| compound | space group | case | functional | remark | electron affinity [eV] |
|---|---|---|---|---|---|
| tin platinum sulfide SnPt3S8 | - | Pt_S^{×} defect (site 1 of 4) in a sheet, 36-atom cell | HSE06 | doubtful | 4.52 |
| Ra2TeH2 | - | (101) film, about 8 Å thick (on the ordered crystal's own axes) | r²SCAN | - | 0.50 |
| zinc rhenium fluoride ZnReF6 | #148 | (11-20) slab, 12.9 Å film | PBEsol | - | 5.23 |
| Sr2SnI6 | C2/m | sheet, 2 layers | optB86b-vdW | - | 3.80 |
| Al2CS(110) surface | #122 | 8.9 Å film | r²SCAN | - | 3.80 |
| InGaSb2 | I-42d | (110) surface, 11.2 Å film | PBEsol | - | 4.01 |
| chalcopyrite ZnSnN2(110) surface | - | 5.0 Å film | HSE06 | - | 4.44 |
| CdZn2Se2Te(11-20) surface | #156 | 6.3 Å film | PBEsol | - | 3.83 |
| barium silver phosphide BaAgP | #194 | (11-20) slab, 6.6 Å film | PBEsol | - | 3.47 |
| Ga2AlB2P5 | Cm | (010) surface, 3.5 Å film | LDA | - | 4.21 |
| CsNaPtAs2 | Cmcm | (100) surface, 10.2 Å film | HSE06 | - | 1.61 |
| KScTi2O6 | C2/c | (001) surface, 5.9 Å film | WC | - | 1.94 |
| hafnium zirconium selenide Hf2ZrSe6 | #12 | sheet, 2 layers | rev-vdW-DF2 | - | 5.29 |
| barium rhenium fluoride BaReF6 | #166 | (11-20) slab, 11.2 Å film | r2SCAN+rVV10 | - | 3.76 |
| magnesium silver indium sulfide Mg2AgInS4 | #8 | (010) slab, 6.1 Å film | AM05 | - | 4.05 |
| Tl2ReCl2Br4(110) surface | #12 | 11.5 Å film | SCAN+rVV10 | not the ground state | 4.67 |
| potassium thallium bromide K2TlBr3 | #71 | (010) slab, 16.3 Å film | HSE06 | - | 1.54 |
| ordered Ba0.5Sr0.5Cl2(11-20) surface | #166 | 5.0 Å film | rMS-RPBEl | - | 1.08 |
| ordered Cd0.2Hg0.4Zn0.4Se(100) surface | #44 | 8.3 Å film | r2SCAN+rVV10 | - | 4.41 |
| IrSbS(010) surface | #29 | 18.1 Å film | SCAN+rVV10 | - | 4.65 |
| GeP | - | sheet | SCAN | - | 4.45 |
| manganese sulfide MnS2 | - | Fe_Mn defect in a sheet, 25% Fe | HSEsol | doubtful: the cells may be in different spin or electronic states, so their differences needn't come from the stated change | 5.63 |
| InGaS2Se | Cm | (010) surface, 7.6 Å film | TM | - | 4.09 |
| GeS | - | sheet | HSE06 | doubtful | 3.81 |
| CuNiSbS3 | P212121 | (010) surface, 3.7 Å film | PBEsol | - | 5.08 |
| rubidium rhodium cobalt sulfide Rb2RhCo2S4 | #69 | (110) slab, 9.8 Å film | HSE06 | - | 2.94 |
| beryllium zinc sulfide BeZnS2 | #8 | (010) slab, 7.2 Å film | PBEsol | - | 3.31 |
| AlGeO3(11-20) surface | #162 | 7.3 Å film | LDA | - | 4.96 |
| copper tin sulfide Cu2SnS3 | #44 | (010) slab, 17.1 Å film | r²SCAN | - | 4.83 |
| silver palladium fluoride Ag2PdF4 | - | (010) film, about 9 Å thick (on the ordered crystal's own axes), with Cl for the outermost F | PBEsol | - | 4.73 |
| CdHg2Se2Te | Cmc21 | (100) surface, 6.6 Å film | vdW-DF2 | - | 4.60 |
| alpha-CuAlBr4 | P-42c | (101) surface, 15.0 Å film | HSE06 | - | 2.84 |